{"formula": "InZrHf₂N", "sg": "P4/mmm", "xc": "DFT-r2SCAN", "CIELAB lightness": 75, "CIELAB a*": -6, "yellowness (b*)": -7, "chroma (C*_ab)": 9}